Calculated properties

When the gas-phase reaction e + ZrFCl2 → ZrCl2 + F⁺ + 2e is calculated with r2SCAN-D4//ωB97X-D3(BJ) (remark: not checked against measurements), the minimum energy thermochemically required for the reaction at 0 K is 24.35 eV.
We ran B2GP-PLYP-D3(BJ)//ωB97X-D3(BJ) on the gas-phase dissociative electron attachment e⁻ + Al(NH2) → Al⁻ + NH2 (remark: not checked against measurements) and found that its minimum energy thermochemically required for the reaction at 0 K is 4.02 eV.
We ran CCSD(T)//ωB97X-D3(BJ) on the gas-phase dissociative electron attachment e⁻ + Hdmap → (CH3)2NCH2CHCH3 + OH⁻ (parent molecule: 1-dimethylamino-2-propanol) (remark: not checked against measurements) and found that its minimum energy thermochemically required for the reaction at 0 K is 2.36 eV.
When the gas-phase dissociative electron attachment e⁻ + VCp → V⁻ + Cp is calculated with r2SCAN-D4//ωB97X-D3(BJ) (remark: not checked against measurements), the minimum energy thermochemically required for the reaction at 0 K is 3.10 eV.
When the gas-phase dissociative ionization e⁻ + GaH2(SiMe3) → GaH(SiMe3) + H⁺ + 2 e⁻ is calculated with ωB97M-V//ωB97X-D3(BJ) (remark: not checked against measurements), the minimum energy thermochemically required for the reaction at 0 K is 16.75 eV.
When dissociative ionization of gaseous CoF2(NH2) by electron impact to give CoF2 + NH2⁺ + 2 e⁻ is calculated with ωB97M-V//ωB97X-D3(BJ) (remark: not checked against measurements), the minimum energy thermochemically required for the reaction at 0 K is 12.62 eV.
When the gas-phase dissociative ionization e⁻ + IrCp(CO)(CNMe) → Ir(CO)(CNMe)⁺ + Cp + 2 e⁻ (CNMe: methyl isocyanide) is calculated with B2GP-PLYP-D3(BJ)//ωB97X-D3(BJ) (remark: not checked against measurements; a ground state's spin is unsure), the minimum energy thermochemically required for the reaction at 0 K is 11.64 eV.
When the gas-phase ion-pair dissociation e⁻ + CHF2I → CHFI⁺ + F⁻ + e⁻ is calculated with r2SCAN-D4//ωB97X-D3(BJ) (remark: not checked against measurements), the minimum energy thermochemically required for the reaction at 0 K is 9.73 eV.
When the gas-phase dissociative ionization e⁻ + SiMe3(OH) → SiMe2(OH)⁺ + CH3 + 2 e⁻ is calculated with r2SCAN-D4//ωB97X-D3(BJ) (remark: not checked against measurements), the minimum energy thermochemically required for the reaction at 0 K is 9.92 eV.
We ran r2SCAN-D4//ωB97X-D3(BJ) on dissociative electron attachment to gas-phase IrH(CO) yielding Ir(CO)⁻ + H (remark: not checked against measurements) and found that its minimum energy thermochemically required for the reaction at 0 K is 1.52 eV.
When the gas-phase dissociative ionization e⁻ + Co(CO)2(NO)(PH3) → Co(CO)(NO)(PH3) + CO⁺ + 2 e⁻ is calculated with ωB97M-V//ωB97X-D3(BJ) (remark: not checked against measurements; spin-contaminated), the minimum energy thermochemically required for the reaction at 0 K is 15.43 eV.
When the gas-phase dissociative electron attachment e⁻ + CF3COMe → CF3CO⁻ + CH3 (parent molecule: 1,1,1-trifluoroacetone) is calculated with PBE0-D3(BJ)//ωB97X-D3(BJ) (remark: not checked against measurements), the minimum energy thermochemically required for the reaction at 0 K is 2.38 eV.
We ran B2GP-PLYP-D3(BJ)//ωB97X-D3(BJ) on the gas-phase dissociative electron attachment e⁻ + PH2Et → PH2 + C2H5⁻ (remark: not checked against measurements) and found that its minimum energy thermochemically required for the reaction at 0 K is 3.19 eV.
When the gas-phase dissociative electron attachment e⁻ + Re(OH)2 → Re(OH)⁻ + OH is calculated with B2GP-PLYP-D3(BJ)//ωB97X-D3(BJ) (remark: not checked against measurements; includes a large, rough spin-orbit shift; a ground state's spin is unsure), the minimum energy thermochemically required for the reaction at 0 K is 3.91 eV.
We ran B2GP-PLYP-D3(BJ)//ωB97X-D3(BJ) on the dipolar dissociation (DD) channel e⁻ + FSO3H → [OSFO2]⁻ + H⁺ + e⁻ (gas phase) (parent molecule: fluorosulfonic acid) (remark: not checked against measurements) and found that its minimum energy thermochemically required for the reaction at 0 K is 12.96 eV.
We ran CCSD(T)//ωB97X-D3(BJ) on gas-phase CoO(OH)⁺ production via e⁻ + CoO(OH)2 → CoO(OH)⁺ + OH + 2e⁻ (remark: not checked against measurements; some of this molecule's thresholds have a large triples correction; a ground state's spin is unsure) and found that its minimum energy thermochemically required for the reaction at 0 K is 13.10 eV.